Calculated properties

the reaction Ir(Me-amd)(CO)2* + O* → Ir(Me-amd)(CO)* + CO2* on Ir(111) precovered with 7.4 O per nm², 1.61 nm² cell, Me-amd: N,N'-dimethylacetamidinate; harmonic transition-state theory on optB88-vdW//rev-vdW-DF2 (remark: the same calculation in rev-vdW-DF2 missed its lab check on clean surfaces' barriers; the barrier may be too high, as the path starts above the reactants' lowest state; the barrier may be too low, as DFT didn't follow the whole path; DFT didn't follow the whole path; may be too fast, as any rise to the separated fragments isn't counted); log10 of the forward rate constant in s⁻¹ at 200 °C, per site at unit coverages -2.6; log10 of the forward rate constant in s⁻¹ at 300 °C, per site at unit coverages 0.4; log10 of the forward rate constant in s⁻¹ at 400 °C, per site at unit coverages 2.5
the reaction N2O* → NO* + N* on Ru(0001) precovered with 2.0 CH2CHCHCH2 per nm², 1.02 nm² cell; harmonic transition-state theory on rev-vdW-DF2 (remark: this method missed its lab check on clean surfaces' barriers); decadic logarithm of the forward rate coefficient in s⁻¹ at 200 °C 11.7; decadic logarithm of the forward rate coefficient in s⁻¹ at 300 °C 11.9; decadic logarithm of the forward rate coefficient in s⁻¹ at 400 °C 12.1; log10(k_rev/s⁻¹) at 300 °C, per site at unit coverages -6.1; common logarithm of the reaction probability per surface collision from the gas phase at 300 °C, layer blocking not included 0.0